Calculated properties

Within r2SCAN+rVV10//rev-vdW-DF2, H transfer from adsorbed SiH3CH3 to the surface, leaving adsorbed SiH2CH3, on Si-terminated C54-TiSi2(111) already bearing 1.7 C6H6 per square nanometer (1.82 nm² cell) (remark: the same calculation in rev-vdW-DF2 missed its lab check on clean surfaces' barriers) is found to have a reverse activation barrier from the separately adsorbed products of 0.42 eV.
the reaction Ru(cod)(CO)3* → Ru(cod)(CO)2* + CO* on Ru(0001) precovered with 7.5 O per nm² (1.59 nm² cell, cod: 1,5-cyclooctadiene) was studied in harmonic transition-state theory on rev-vdW-DF2 (remark: this method missed its lab check on clean surfaces' barriers; the barrier may be far too high, as the path may not begin at the reactant's lowest pose; may be too fast, as any rise to the separated fragments isn't counted), where its common logarithm of the reaction probability per surface collision from the gas phase at 300 °C, layer blocking not included equals 0.0.
Within r2SCAN+rVV10, one triplet O2 molecule in amorphous Y2Si2O7 (at one cell's bottleneck, in a ring of 2 Y, 4 Si and 6 O atoms, centred 1.34 Å from the nearest atom of the undisturbed glass, closest contact O to O 2.39 Å, at the transition state) (remark: a learned potential made the glass; bonds of the glass change; the search can miss sites where the gas takes an electron or reacts; a lower path may be missing) is found to have a Bader charge q_mol of the molecule of -0.13 e, a spin moment on the molecule normalized to the free-molecule value of 0.93, a molecular bond distance d_mol of 1.232 Å, a maximum atomic displacement of the glass of 1.42 Å, a glass-network distortion energy ΔE_dist of 1.69 eV and a ΔE_strain remaining in the host after gas removal of 0.54 eV.
Within r2SCAN on r2SCAN+rVV10 geometries, an O atom (bonded to Ru) of intact adsorbed RuO4 on pristine platinum (111) substrate (coverage 0.94 per nm²) is found to have a Bader charge on O in the ground state of -0.58 e.